Simulation summary

Formula; Symmetry; Case; Method; Result
Sc2NS; No. 194; -; r²SCAN; formation energy -2.1 eV per atom
AcOH; F-43m; (110) surface, 8.3 Å film; SCAN; calculated band-gap energy 3.7 eV